Computed values

compound	symmetry	theory	remark	enthalpy of mixing ΔH_mix from the C2/m end members Sr2Ni2As2N and Sr2Ni2Sb2N [meV per atom]
triclinic Sr4Ni4Sb3AsN2	P1, no. 1	r2SCAN+rVV10	doubtful: it includes the strain energy of another functional's geometry	11.00